Computed values

| compound | system | functional | remark | result |
|---|---|---|---|---|
| SiO2 layer on the 4H-SiC(11-20) surface | Si atom (bonded to 2 O at 1.62 to 1.79 Å and 2 C at 1.82 to 1.83 Å; 1.7 Å from the defect's centre; 0.8 Å into the 4H-SiC from the interface) at a C vacancy (charge +2; 0.8 Å into the 4H-SiC from the interface) in a stack | HSE06 ΔSCF | atoms' shifts narrowly missed their lab check; one small model of the interface; atoms move off their sites; the frozen core made Si's shifts 12% too large in test molecules | Si 2p chemical shift relative to the same atom in the absence of the defect 2.46 eV |
| pristine Cu(111) | surface Cu atom (bonded to 9 Cu, and to O of the adsorbate; 0.2 Å above the adsorbate-free surface's top heavy atom; one of 2 alike) beside intact adsorbed Hf(OtBu)4, coverage 0.67 × 10¹⁴ cm⁻² | r²SCAN+rVV10 | - | shortest Cu–Cu bond 2.52 Å; d_max(Cu–Cu) 2.68 Å; copper–oxygen bond distance to the adsorbate 2.05 Å |
| amorphous ternary oxide containing gallium and zinc in a mole ratio of 1 to 1 | O atom (bonded to 2 Ga and 1 Zn; 3.06 Å from the defect) at an O vacancy with one H 2.2 Å away (charge -1; as H on metal; the missing O was bonded to 1 Ga and 3 Zn; the metals nearest to the vacant site are Ga at 1.5 Å, Zn at 1.7 Å, Zn at 1.8 Å, Zn at 2.0 Å and Ga at 3.3 Å) | HSE06 on r²SCAN geometries | such values missed their lab check; a learned potential made the glass; metals trap two of the electrons | C_Q (e²qQ/h) of ¹⁷O 5.36 MHz |
| elementary step CH3N(CH3)NH* + * → CH3N(CH2)NH* + H* on Pt(111) | - | RPBE//rev-vdW-DF2 | not checked against measurements | ΔE_rxn (species adsorbed separately) 0.17 eV |
| clean C54-TiSi2(001) | C atom (bonded to 3 H and C; one of 3 alike) of intact adsorbed SiH3(NiPr2), coverage 0.64 × 10¹⁴ cm⁻² | RPBE ΔSCF on r²SCAN+rVV10 geometries | its lab check passed, but had no case like this; the thin slab distorts; the surface is metastable, as it has a lower form; a bond of the surface opens; the hole is probably overscreened in this small cell; a charge-transfer final state, so the main line may lie higher | C 1s BE (vs. EF, one-point calibration to experiment) 285.08 eV |
| SiCl4* → SiCl3* + Cl* on I-precovered, Si-terminated Mo3Si(110) (5.9 I/nm²) | slab area 1.35 × 10⁻¹⁴ cm² per cell | rev-vdW-DF2 | this method missed its lab check on clean surfaces' barriers; the layer rearranges into a higher form than its reference, and a lower one may exist; DFT didn't follow the whole path | activation barrier relative to the adsorbed reactant 2.60 eV; apparent activation energy relative to the gas-phase reactant 2.29 eV |
| elementary step SiCl4* → SiCl3* + Cl* on the Si-terminated ZrSi2(021) surface, axes c < a < b | - | RPBE//rev-vdW-DF2 | not checked against measurements | ΔE_rxn (species adsorbed separately) -1.07 eV |
| bixbyite Y2O3 | oxygen–silicon complex (O_i–Si_Y), ground-state structure at each charge state q | HSE06 hybrid DFT | the pair may not be bound; not checked against measurements | ε(-1/-3) − E_VBM at ΔV/V = -1.5% (hydrostatic) 5.329 eV; ε(-1/-3) − E_VBM at ΔV/V = +1.5% (hydrostatic) 5.241 eV; charge transition level ε(-1/-3) relative to the VBM at -2% biaxial strain in the (001) plane, most favorable defect orientation 5.309 eV; charge transition level ε(-1/-3) relative to the VBM at +2% biaxial strain in the (001) plane, most favorable defect orientation 5.138 eV; Fermi level above EV at which the stable charge state changes between -1 and -3, for the lowest-energy defect orientation at -1% strain under uniaxial stress along [110] 5.304 eV; Fermi level above EV at which the stable charge state changes between -1 and -3, for the lowest-energy defect orientation at +1% strain under uniaxial stress along [110] 5.269 eV |